{"formula": "Pd8Cu2In(100) slab", "sg": "C2/m", "case": "6.6 Å thin film", "xc": "SOGGA", "work function φ [eV]": 4.8}
{"formula": "Zr4CoPt", "sg": "I422", "case": "(100) surface, 13.0 Å film", "xc": "r2SCAN meta-GGA", "work function φ [eV]": 2.9}